compound & space group & system & functional & remark & result \\
\hline
rock-salt TiN & Fm-3m & vacancy of Ti & PBEsol & not checked against measurements & change in formation energy at a hydrostatic volume change of -1.5% -92 meV; change in formation energy at a hydrostatic volume change of +1.5% 81 meV; change in formation energy at -2% biaxial strain in the (001) plane -249 meV; change in formation energy at +2% biaxial strain in the (001) plane 131 meV; change in formation energy at -1% strain under uniaxial stress along [100] -44 meV; change in formation energy at +1% strain under uniaxial stress along [100] 32 meV \\
pristine Ir(111) & - & surface Ir atom (bonded to 9 Ir, and to Ga of the adsorbate; level with the adsorbate-free surface's top heavy atom; one of 3 alike) beside reacted GaMe3 (split into CH3Ga (on Ir) and 2 × CH3 (on Ir)), at a coverage of 0.98/nm² & RPBE ΔSCF on r²SCAN+rVV10 geometries & its lab check passed, but had no case like this; other products may be lower & core-level Ir 4f7/2 binding energy (from the Fermi level, calibrated to one measured line) 60.31 eV; core-level Ir 4f7/2 binding-energy shift (relative to the substrate's own line) -0.50 eV \\
thiophene adsorbed on bare CoSi2(111), ending in a Si-Co-Si trilayer & - & molecularly adsorbed at 0.91 per nm² & rev-vdW-DF2 & not checked against measurements & adsorption energy (negative if bound) -1.19 eV \\
the reaction CCCHCCF2* → CCCHCCF* + F* on Al-terminated θ-CuAl2(001) & - & - & optB88-vdW//rev-vdW-DF2 & the same calculation in rev-vdW-DF2 missed its lab check & activation barrier from the adsorbed reactant 0.25 eV \\